Computed values

With DFT-LDA, we obtain for the (110) surface plane of B1 NY (5.1 Å film) (remark: doubtful: it includes the strain energy of another functional's geometry) a surface energy of 2.83 J/m². With revPBE, we obtain for the (11-20) surface of delafossite CuInO2 (space group R-3m) (9.9 Å film) (remark: doubtful: it includes the strain energy of another functional's geometry) a surface energy of 0.82 J/m². With DFT (r2SCAN), we obtain for the (100) surface plane of Ni3Sn (space group No. 59) (8.6 Å film) (remark: doubtful: it includes the strain energy of another functional's geometry) a surface energy of 1.61 J/m². Calculations on the (10-10) surface plane of Mo3Te3Tl (space group No. 176) (8.2 Å film) with PET-OMAD-S (machine-learned potential) yield a surface energy of 0.10 J/m². Calculations on the (11-20) surface plane of CdS2Zn (space group No. 160) (5.9 Å film) with DFT (PBEsol) yield a surface energy of 0.42 J/m². With PET-OMat-S (machine-learned potential), we obtain for the (001) surface plane of GeTe (space group No. 62) (8.5 Å film) a surface energy of 0.14 J/m². Calculations on the (010) surface of Cd2HgSeTe2 (space group Imm2) (6.9 Å film) with DFT (PBE) yield a surface energy of 0.19 J/m². With DFT (PBEsol), we obtain for the (010) surface plane of AlGaSe3 (space group No. 9) (13.7 Å film) (remark: doubtful: it includes the strain energy of another functional's geometry) a surface energy of 0.39 J/m².